r2SCAN run on SrPdCuSb2 (space group No. 129) finished: unscreened Drude plasma frequency ħω_p = 4.10 eV, minimum unscreened ħω_p over polarizations = 3.43 eV, lowest bulk plasmon energy = 13.30 eV, −Re(ε)/Im(ε) at a wavelength of 633 nm = 0.69, fraction of incident sunlight absorbed by an opaque specimen = 40 %, visible light transmission (VLT) through a 10 nm film = 56 %
r2SCAN run on Mg8RuAg2 (space group No. 12) finished: unscreened Drude plasma frequency ħω_p = 4.60 eV, minimum unscreened ħω_p over polarizations = 3.25 eV, lowest bulk plasmon energy = 11.24 eV, −Re(ε)/Im(ε) at a wavelength of 633 nm = 0.62, fraction of incident sunlight absorbed by an opaque specimen = 29 %, visible light transmission (VLT) through a 10 nm film = 22 %